First-principles data

- zinc-blende SeZn (F-43m, cubic), H_{i} defect, most favourable atomic arrangement for each defect charge: HSE06 (remark: not checked against measurements) relaxation volume of the defect with charge -1, electron chemical potential at the VBM 4.1 Å^3, ΔV_rel (q = -1, E_F = E_C) -7.5 Å^3, minimum dE_f/dε over defect orientations for biaxial tensile strain in the (001) plane, q = -1, E_F at the VBM -17 meV/%, maximum dE_f/dε over defect orientations for biaxial tensile strain in the (001) plane, q = -1, E_F at the VBM -7 meV/%, dE_f/dε for uniaxial stress ∥ [110] (ε > 0 in tension, q = -1, E_F = E_VBM, min. over orientations) -16 meV/%, max. dE_f/dε over orientations (uniaxial stress ∥ [110], tensile ε > 0, q = -1, E_F = E_VBM) 9 meV/%
- MgO (Fm-3m), B on Mg's site next to interstitial H, in its lowest form at each charge: r2SCAN (remark: not checked against measurements) relaxation volume of the defect with charge +2, electron chemical potential at the VBM 7.1 Å^3, ΔV_rel (q = +2, E_F = E_C) 26.7 Å^3, minimum dE_f/dε over defect orientations for biaxial tensile strain in the (001) plane, q = +2, E_F at the VBM -126 meV/%, maximum dE_f/dε over defect orientations for biaxial tensile strain in the (001) plane, q = +2, E_F at the VBM -91 meV/%, dE_f/dε for uniaxial stress ∥ [110] (ε > 0 in tension, q = +2, E_F = E_VBM, min. over orientations) -85 meV/%, max. dE_f/dε over orientations (uniaxial stress ∥ [110], tensile ε > 0, q = +2, E_F = E_VBM) -2 meV/%
- fcc Au, V_{Au}-Ru_{Au} complex, ground-state configuration along the migration path: r2SCAN (remark: a rival form or path lies close; the same calculation in PBEsol missed its lab check) relaxation volume -10.3 Å^3
- rutile GeO2, W_{Ge} defect, most favourable atomic arrangement for each defect charge: DD-r2SCAN (remark: not checked against measurements) V_rel (q = 0) 7.3 Å^3
- o-HfO2 (Pca2_1, orthorhombic), V_{O}-V_{O} complex, most favourable atomic arrangement for each defect charge: DD-r2SCAN (remark: not checked against measurements) V_rel (q = 0) -4.0 Å^3, formation energy sensitivity to equibiaxial tensile strain in the (001) plane for the defect with charge 0, ∂E_form/∂ε 20 meV/%, slope of defect formation energy vs. axial tensile strain, uniaxial stress in the [100] direction, q = 0 6 meV/%
- Ir (Fm-3m, cubic), F_{i} defect, lowest-energy site, F coordinated by 4 Ir: r2SCAN (remark: rough, from a coarse k-mesh) relaxation volume 14.6 Å^3
- C (Fd-3m), N on C's site next to Si on C's site, in its lowest form at each charge: HSE06 V_rel (q = 0) 10.1 Å^3, lower bound over defect orientations of the formation energy change per unit tensile biaxial strain in the (001) plane, defect charge 0 -565 meV/%, biaxial strain coefficient of the defect formation energy ((001) plane, tensile positive), highest value over all orientations, charge state 0 -436 meV/%, lowest slope of formation energy vs. tensile strain among defect orientations, uniaxial stress along [110], charge 0 -368 meV/%, strain sensitivity of the defect formation energy under [110] uniaxial tensile stress, signed maximum over orientations (q = 0) -189 meV/%
- GaInO4Zn (P2/m, monoclinic), V_{Ga}-W_{In} complex, ordered-cation model, ground-state structure for each q: HSE06 (remark: not checked against measurements) relaxation volume of the defect with charge +2, electron chemical potential at the VBM 6.7 Å^3, ΔV_rel (q = +2, E_F = E_C) 14.1 Å^3
- L12 Al3Sc, Au_{Sc} defect: PBEsol (remark: not checked against measurements) relaxation volume 3.4 Å^3, minimum dE_f/dε over defect orientations for biaxial tensile strain in the (001) plane -37 meV/%, biaxial strain coefficient of the defect formation energy ((001) plane, tensile positive), highest value over all orientations -16 meV/%, lowest slope of formation energy vs. tensile strain among defect orientations, uniaxial stress along [100] -24 meV/%, strain derivative of the defect formation energy for uniaxial stress along [100] (tensile strain positive), maximum over defect orientations -7 meV/%
- baddeleyite (O2Zr), In_{i} defect, ground-state configuration along the migration path: PBEsol (remark: a rival form or path lies close; not checked against measurements) relaxation volume of the defect with charge +3, electron chemical potential at the VBM 13.0 Å^3, ΔV_rel (q = +3, E_F = E_C) 15.9 Å^3
- 4H-CSi, P_{C}-B_{C} complex, most favourable atomic arrangement for each defect charge: r2SCAN (remark: not checked against measurements) relaxation volume of the defect with charge +1, electron chemical potential at the VBM 16.2 Å^3, ΔV_rel (q = +1, E_F = E_C) 16.5 Å^3, strain derivative of the defect formation energy, dE_f/dε, for biaxial tension in the (001) plane, q = +1, E_F at the VBM -404 meV/%, dE_f/dε for uniaxial stress ∥ [100] (ε > 0 in tension, q = +1, E_F = E_VBM, min. over orientations) -204 meV/%, max. dE_f/dε over orientations (uniaxial stress ∥ [100], tensile ε > 0, q = +1, E_F = E_VBM) -91 meV/%
- beta-N4Si3, P_{Si}-B_{Si} complex, most favourable atomic arrangement for each defect charge: DD-r2SCAN (remark: not checked against measurements) relaxation volume of the defect with charge +1, electron chemical potential at the VBM -9.4 Å^3, ΔV_rel (q = +1, E_F = E_C) -7.1 Å^3